α-Ge, nitrogen on a lattice site adjacent to aluminum on a lattice site ($\mathrm{N_{Ge}}$–$\mathrm{Al_{Ge}}$), at the measured lattice, charge -1, spin 1/2, about Cs symmetry, nucleus: Ge with 4 Ge at 2.45 Å, 4.05 Å from the atom with the most spin, mean of 2 alike by DD-PBE0 on HSE06 geometries (remark: this charge is never the stable one; the isotropic part lacks core polarization) -> isotropic ⁷³Ge hyperfine coupling a -13.2 MHz, axial ⁷³Ge hyperfine coupling b (A∥ = a + 2b) -1.78 MHz